DFT results

Formula, Space group, Case, Theory, Remark, Result
CaVZnF₆, "P312, trigonal", ε_biax = +3.6% in the (0001) plane, AM05, -, lowest optical phonon at the zone centre (negative if imaginary) 107.2 cm⁻¹
In6P3As2Sb, P-4m2, -, PBEsol+D3, doubtful: it includes the strain energy of another functional's geometry, formation energy -0.16 eV/atom
ZrCuIn, "P6₃mc, hexagonal", -, HSE06, -, bulk modulus 107 GPa
WSi5C6, P3m1, -, GFN1-xTB (tight binding), -, elastic constant C33 416.1 GPa; elastic constant C44 92.81 GPa; Poisson's ratio (Hill average) 0.264; longitudinal speed of sound in a polycrystal 8.525 km/s; transverse speed of sound in a polycrystal 4.831 km/s; elastic Debye temperature 704.9 K
In₂TlAl₂Sb₅, "Imm2, orthorhombic", at 3 GPa, r2SCAN, -, longest distance from Sb to its first shell of neighbours 2.820 Å; change in volume -5.532 %
CrCo₃, "Pm-3m, cubic", -, rVV10, -, calculated band gap 0.00 eV
Pb₅CdSe₃Te₃, "P3m1, trigonal", -, PBEsol0, -, lowest optical phonon at the zone centre (negative if imaginary) 27.72 cm⁻¹
YRuCu, "Imma, orthorhombic", ε_biax = -2% in the (001) plane, r2SCAN, -, lowest optical phonon at the zone centre (negative if imaginary) 117.5 cm⁻¹
Al4SiGe3P4, Cm, -, PBEsol, doubtful, static dielectric constant 12.7
Mg₂ZnSn₃O₆, "Fmm2, orthorhombic", -, TASK, -, calculated band gap 3.18 eV
Sc₂Ni₂Ge, "Immm, orthorhombic", -, PET-OMat-S (machine-learned potential), -, shear modulus (Hill average) 41.31 GPa; Young's modulus (Hill average) 110.3 GPa; Poisson's ratio (Hill average) 0.336; longitudinal speed of sound in a polycrystal 5.344 km/s; transverse speed of sound in a polycrystal 2.659 km/s; elastic Debye temperature 353.2 K
ordered Ge₀.₅Si₀.₅C, "P-6m2, hexagonal", under uniaxial strain of -0.5% in the [11-20] direction, GFN1-xTB (tight binding), -, volume 18.2 Å³/atom